[DFT-PBEsol] 180° DW on (010) in o-ZrO2 (Pca21), wall model: tetragonal pattern reversed, polar layers in register (local Pbca symmetry), ε_biaxial = +2% across the polar axis (remark: not checked against measurements): E_DW = 25 mJ/m², barrier for rigid one-step wall motion, O staying in its cation tetrahedron = 528.6 mJ/m², ΔP across the domain wall with O confined to its cation tetrahedron = 93.1 μC cm⁻²